With a mean-field microkinetic model on optB88-vdW//rev-vdW-DF2 (worse than guessing on published processes), we obtain for thermal atomic layer deposition of Mo on Mo(110) using Mo((CH3)3CN)2Cl2 followed by H2O2 (doses: 10 Pa for 2 s then 100 Pa for 10 s, with 5 s purges) (remark: this model missed its lab check; the model has no sink for the precursor's carbon, so any that stays limits growth; saturation is unsure, as dense layers rebuild the surface; no growth of Mo, with solid MoO2 favoured; that may be false, as this functional puts deposition too far uphill) a net Mo growth per cycle at 200 °C of 0.00 atoms/nm², a net Mo growth per cycle at 300 °C of 0.00 atoms/nm² and a net Mo growth per cycle at 400 °C of 0.00 atoms/nm².